Q: What does rev-vdW-DF2 give for the reaction Pt(acac)2(g) + 2 BH3(g) → Pt(s) + 2 BH2OC(CH3)(CHC(CH3)(O))(g) + H2(g) (acac: acetylacetonate) (remark: this method missed its lab check, putting depositions too far uphill)?
A: The electronic reaction energy is -5.14 eV, the reaction free energy with each gas at 1 bar (200 °C) is -4.99 eV, the reaction free energy with each gas at 1 bar (300 °C) is -4.97 eV and the reaction free energy with each gas at 1 bar (400 °C) is -4.95 eV.

Q: What does optB88-vdW//rev-vdW-DF2 give for the overall reaction ZrI4(g) + 4 SiH4(g) = ZrSi2(s) + 2 SiI2(g) + 8 H2(g) (remark: this method missed its lab check, putting depositions too far uphill)?
A: The electronic reaction energy is 2.96 eV, the reaction free energy with each gas at 1 bar (200 °C) is -0.09 eV, the reaction free energy with each gas at 1 bar (300 °C) is -0.66 eV and the reaction free energy with each gas at 1 bar (400 °C) is -1.25 eV.

Q: What does optB88-vdW//rev-vdW-DF2 give for the reaction HfCpCl3(g) → 1/4 HfC(s) + 7/2 C(s) + 3/4 HfCl4(g) + 5/4 CH4(g) (remark: this method missed its lab check, putting depositions too far uphill)?
A: The electronic reaction energy is -1.45 eV, the reaction free energy with each gas at 1 bar (200 °C) is -2.01 eV, the reaction free energy with each gas at 1 bar (300 °C) is -2.11 eV and the reaction free energy with each gas at 1 bar (400 °C) is -2.20 eV.

Q: What does rev-vdW-DF2 give for the reaction WF6(g) + 3 chd(g) → W(s) + 3 C6H6(g) + 6 HF(g) (chd: 1,3-cyclohexadiene) (remark: this method missed its lab check, putting depositions too far uphill)?
A: The electronic reaction energy is 2.19 eV, the reaction free energy with each gas at 1 bar (200 °C) is -1.22 eV, the reaction free energy with each gas at 1 bar (300 °C) is -1.88 eV and the reaction free energy with each gas at 1 bar (400 °C) is -2.55 eV.

Q: What does optB88-vdW//rev-vdW-DF2 give for the reaction MoBr4(g) + 3 SiH4(g) → MoSi2(s) + SiBr4(g) + 6 H2(g) (remark: this method missed its lab check, putting depositions too far uphill)?
A: The electronic reaction energy is -3.30 eV, the reaction free energy with each gas at 1 bar (200 °C) is -4.61 eV, the reaction free energy with each gas at 1 bar (300 °C) is -4.85 eV and the reaction free energy with each gas at 1 bar (400 °C) is -5.11 eV.

Task: estimate the rev-vdW-DF2 result for the reaction Cu(hfac)2(g) + Si2H6(g) → Cu(s) + 2 SiH3OC(CF3)(CHC(CF3)(O))(g) (hfac: hexafluoroacetylacetonate) (remark: this method missed its lab check, putting depositions too far uphill).
Answer: electronic reaction energy -1.62 eV, reaction free energy with each gas at 1 bar (200 °C) -1.74 eV, reaction free energy with each gas at 1 bar (300 °C) -1.77 eV and reaction free energy with each gas at 1 bar (400 °C) -1.81 eV

Task: estimate the optB88-vdW//rev-vdW-DF2 result for the reaction Ru(Me-amd)2(CO)2(g) + AlH(CH3)2(g) → RuAl(s) + 3 C2H4(g) + 4 HCN(g) + 2 CO(g) + 9/2 H2(g) (Me-amd: N,N'-dimethylacetamidinate) (remark: this method missed its lab check, putting depositions too far uphill).
Answer: electronic reaction energy 9.01 eV, reaction free energy with each gas at 1 bar (200 °C) 0.15 eV, reaction free energy with each gas at 1 bar (300 °C) -1.40 eV and reaction free energy with each gas at 1 bar (400 °C) -2.96 eV

Q: What does optB88-vdW//rev-vdW-DF2 give for the reaction 7 Al(CH3CH(CH2)CH3)3(g) + ZrF4(g) → ZrAl3(s) + 4 Al(CH3CH(CH2)CH3)2F(g) + 13/2 CH3CH(CH3)CH3(g) + 13/2 CH3C(CH2)CH3(g) (remark: this method missed its lab check, putting depositions too far uphill)?
A: The electronic reaction energy is -0.57 eV, the reaction free energy with each gas at 1 bar (200 °C) is -7.51 eV, the reaction free energy with each gas at 1 bar (300 °C) is -8.89 eV and the reaction free energy with each gas at 1 bar (400 °C) is -10.24 eV.

Task: estimate the r²SCAN+rVV10//rev-vdW-DF2 result for the reaction Co(iPr-amd)2(g) + Si2H6(g) → CoSi2(s) + 2 CH3CH(CH3)NCCH2(g) + 2 CH3CN(g) + C2H4(g) + 6 H2(g) (iPr-amd: N,N'-diisopropylacetamidinate) (remark: this method missed its lab check, putting depositions too far uphill).
Answer: electronic reaction energy 5.75 eV, reaction free energy with each gas at 1 bar (200 °C) -1.60 eV, reaction free energy with each gas at 1 bar (300 °C) -2.88 eV and reaction free energy with each gas at 1 bar (400 °C) -4.18 eV

Q: What does RPBE//rev-vdW-DF2 give for the reaction 9 Mo2N(s) + (CH3)3CNH2(g) → 4 Mo2C(s) + 10 MoN(s) + 11/2 H2(g) (remark: not checked against measurements)?
A: The electronic reaction energy is 0.55 eV, the reaction free energy with each gas at 1 bar (200 °C) is -2.53 eV, the reaction free energy with each gas at 1 bar (300 °C) is -2.92 eV and the reaction free energy with each gas at 1 bar (400 °C) is -3.31 eV.

Q: What does RPBE//rev-vdW-DF2 give for the reaction Ru(PhEt)(chd)(g) + O3(g) → Ru(s) + PhEt(g) + C6H6(g) + O2(g) + H2O(g) (PhEt: ethylbenzene, chd: 1,3-cyclohexadiene) (remark: this method missed its lab check, putting depositions too far uphill)?
A: The electronic reaction energy is -5.23 eV, the reaction free energy with each gas at 1 bar (200 °C) is -6.82 eV, the reaction free energy with each gas at 1 bar (300 °C) is -7.15 eV and the reaction free energy with each gas at 1 bar (400 °C) is -7.47 eV.

Q: What does RPBE//rev-vdW-DF2 give for the reaction Rh(hfac)(CO)2(g) + 17/2 H2(g) → Rh(s) + 4 CO(g) + 3 CH4(g) + 6 HF(g) (hfac: hexafluoroacetylacetonate) (remark: this method missed its lab check, putting depositions too far uphill)?
A: The electronic reaction energy is -4.66 eV, the reaction free energy with each gas at 1 bar (200 °C) is -7.13 eV, the reaction free energy with each gas at 1 bar (300 °C) is -7.82 eV and the reaction free energy with each gas at 1 bar (400 °C) is -8.49 eV.

Q: What does optB88-vdW//rev-vdW-DF2 give for the reaction NiCp2(g) + H2(g) → Ni(s) + 2 CpH(g) (remark: this method missed its lab check, putting depositions too far uphill)?
A: The electronic reaction energy is -0.92 eV, the reaction free energy with each gas at 1 bar (200 °C) is -0.90 eV, the reaction free energy with each gas at 1 bar (300 °C) is -0.93 eV and the reaction free energy with each gas at 1 bar (400 °C) is -0.94 eV.

Q: What does rev-vdW-DF2 give for the reaction 5 Mo(C6H6)2(g) + Si3H8(g) -> Mo5Si3(s) + 10 C6H6(g) + 4 H2(g), per formula unit of Mo5Si3 (remark: this method missed its lab check, putting depositions too far uphill)?
A: The electronic reaction energy is -11.18 eV, the reaction free energy with each gas at 1 bar (200 °C) is -16.45 eV, the reaction free energy with each gas at 1 bar (300 °C) is -17.52 eV and the reaction free energy with each gas at 1 bar (400 °C) is -18.58 eV.

Task: estimate the rev-vdW-DF2 result for the reaction Sc(MeCp)3(g) + 1/3 Si3H8(g) → ScSi(s) + 3 cyclo[C(CH2)CHCHCHCH](g) + 17/6 H2(g) (remark: this method missed its lab check, putting depositions too far uphill).
Answer: electronic reaction energy 5.33 eV, reaction free energy with each gas at 1 bar (200 °C) 1.91 eV, reaction free energy with each gas at 1 bar (300 °C) 1.31 eV and reaction free energy with each gas at 1 bar (400 °C) 0.71 eV

Task: estimate the optB88-vdW//rev-vdW-DF2 result for the reaction MoCp(CO)2(NO)(g) + 1/12 N2H4(g) → Mo(s) + 5/6 CpH(g) + 17/6 CO(g) + 7/12 N2(g) + 1/6 H2O(g) (remark: this method missed its lab check, putting depositions too far uphill).
Answer: electronic reaction energy 1.76 eV, reaction free energy with each gas at 1 bar (200 °C) -0.83 eV, reaction free energy with each gas at 1 bar (300 °C) -1.32 eV and reaction free energy with each gas at 1 bar (400 °C) -1.80 eV